Calculated properties

Compound & System & Method & Mean Ga-C bond length [Å] & Mean Ga-N bond length [Å] & Closest approach of hydrogen atoms in different molecules [Å] & Minimum intermolecular C–H distance [Å] & Minimum intermolecular N–H distance [Å] \\
\hline
solid Ga2(tBu)4(CH5N2)2 (CH5N2 has SMILES CN[NH-]) & molecular crystal, space group P21/c, 4 formula units per primitive cell & rev-vdW-DF2 & 2.033 & 2.061 & 2.04 & 2.83 & 2.77 \\